{"formula": "RuPt5Pd4", "sg": "P4/mmm", "xc": "N12", "calculated band gap [eV]": 0.0}
{"formula": "LaGa3", "sg": "C2/m", "case": "(001) facet, thickness t = 20.8 Å", "xc": "r2SCAN", "calculated band gap [eV]": 0.0}
{"formula": "HgZn4SeTe4", "sg": "R3m", "xc": "HSE06", "calculated band gap [eV]": 0.8}
{"formula": "CuGePS", "sg": "R3m", "case": "(11-20) facet, thickness t = 5.6 Å", "xc": "r2SCAN", "calculated band gap [eV]": 0.0}
{"formula": "Au4Cu2Li3", "sg": "C2/m", "xc": "HSE06", "calculated band gap [eV]": 0.0}
{"formula": "BaCoO3", "sg": "Cmcm", "case": "(100) facet, thickness t = 8.5 Å", "xc": "HSE06", "remark": "doubtful", "calculated band gap [eV]": 1.6}
{"formula": "CaPb2Te3", "sg": "P-3m1", "xc": "r2SCAN", "calculated band gap [eV]": 1.5}
{"formula": "SnGeTe2S2", "sg": "C2", "xc": "MS1", "calculated band gap [eV]": 1.3}
{"formula": "TiAgAl2", "sg": "P4mm", "xc": "LDA", "calculated band gap [eV]": 0.0}
{"formula": "Hf6Al2N", "sg": "Fm-3m", "case": "(111) facet, thickness t = 20.1 Å", "xc": "PBEsol", "calculated band gap [eV]": 0.0}
{"formula": "SiSn", "sg": "C2", "case": "(100) surface, 13.2 Å film, hydrogen-capped", "xc": "r2SCAN", "calculated band gap [eV]": 1.3}
{"formula": "Y2CuAl3", "sg": "P63/mmc", "xc": "HSE06", "calculated band gap [eV]": 0.0}
{"formula": "SiSe", "sg": "Cmc21", "xc": "HSE06", "calculated band gap [eV]": 1.1}
{"formula": "Ti2Ru3Ga", "sg": "P4/mmm", "case": "(101) facet, thickness t = 11.5 Å", "xc": "HSE06", "calculated band gap [eV]": 0.0}
{"formula": "K2LiScCl6", "sg": "I4/m", "case": "(100) facet, thickness t = 3.4 Å", "xc": "HISS", "calculated band gap [eV]": 4.4}
{"formula": "Y3SbO6", "sg": "R-3", "xc": "PBE0-1/3", "calculated band gap [eV]": 4.4}
{"formula": "ScZrTaO6", "sg": "P42nm", "xc": "HISS+SOC", "calculated band gap [eV]": 5.8}
{"formula": "La2SbSe", "case": "(11-20) film, about 9 Å thick ({110} on the underlying cubic axes)", "xc": "HSE06", "calculated band gap [eV]": 0.0}
{"formula": "Co4Ni", "sg": "Immm", "case": "(001) facet, thickness t = 12.2 Å", "xc": "PBEsol+DMFT", "calculated band gap [eV]": 0.0}
{"formula": "Cs2ReFBr5", "sg": "I4mm", "xc": "HSE06", "remark": "not the ground state", "calculated band gap [eV]": 2.7}
{"formula": "Mg3SnSe4", "sg": "I-42m", "case": "(100) facet, thickness t = 6.1 Å", "xc": "HSE06", "calculated band gap [eV]": 1.8}
{"formula": "YIn6", "sg": "P4/nbm", "case": "(101) facet, thickness t = 7.7 Å", "xc": "PBEsol", "calculated band gap [eV]": 0.0}
{"formula": "Cr3Si4", "sg": "I4/mmm", "case": "(110) facet, thickness t = 6.4 Å", "xc": "LDA", "calculated band gap [eV]": 0.0}
{"formula": "Y2Pt2Bi", "sg": "P4/mbm", "xc": "HSE03+SOC", "calculated band gap [eV]": 0.0}